crystal, case, method, remark, result
alpha-aluminium oxide, "O-site C, charge +3, spin 1/2, about C1 symmetry, nucleus: Al with 5 O at 1.76 to 2.07 Å and 1 C at 2.16 Å, 2.16 Å from the atom with the most spin", PBEsol on HSE06 geometries, "the sign means little, as η is near 1", ²⁷Al quadrupolar coupling constant 5.17 MHz
2H-aluminium nitride, "N-site P, charge +3, spin 1/2, about C1 symmetry, nucleus: Al with 3 N at 1.83 to 1.86 Å and 1 P at 2.49 Å, 2.49 Å from the atom with the most spin", HSE06, "a lower, rearranged state exists", ²⁷Al quadrupolar coupling constant 20.8 MHz; η_Q 0.23; Voronoi atomic spin population ρ 0.054 electrons; l = 1 component of the spin population in the atom's PAW sphere 0.013 electrons; d-orbital spin population in the atom's PAW sphere 0.008 electrons